Simulation summary

formula  symmetry  case  functional  computed energy gap [eV]
tetragonal Pt8W(001) surface  #139  3.9 Å film  WC  0.00
HgZn4S3Te2  R3m  (11-20) surface, 8.1 Å film  r²SCAN  1.84